compound, space group, case, functional, Bader charge of Al on the site beside 4 V and 8 Al [e], q_Bader(Al) on the Al site with 8 Al and 4 V nearest neighbours [e], Bader charge of V on the site beside 12 Al [e]
VAl3, I4/mmm, D022 structure, r²SCAN, 0.13, -0.04, -0.05